Simulation summary

Crystal  Space group  Theory  Remark  Result  measured
Li2CrO3  #36  r²SCAN+U  -  maximum local magnetic moment 1.53 μ_B; J_s 0.37 T; magnetic energy difference ΔE = E_other − E_FM (lowest-energy other order) 1 meV per magnetic atom  -
BaMnO3  #62  HSE06 hybrid DFT  -  maximum local magnetic moment 2.55 μ_B; J_s 0.00 T; magnetic energy difference ΔE = E_other − E_FM (lowest-energy other order) -107 meV per magnetic atom  BaMnO3 (hexagonal, P63/mmc): ordered moment = 3 μB (for Mn, 1.8 K)
Ta2Mn13Co8B6  #225  r2SCAN meta-GGA  the magnetic order is undecided  maximum local magnetic moment 3.50 μ_B; J_s 0.10 T; magnitude of the spin polarization at the Fermi level 20 %; magnetic energy difference ΔE = E_other − E_FM (lowest-energy other order) -81.8 meV per magnetic atom  -
Re4FeOs3  #187  r2SCAN meta-GGA  -  maximum local magnetic moment 2.26 μ_B; J_s 0.00 T; magnitude of the spin polarization at the Fermi level 0.00 %; magnetic energy difference ΔE = E_other − E_FM (lowest-energy other order) -14 meV per magnetic atom  -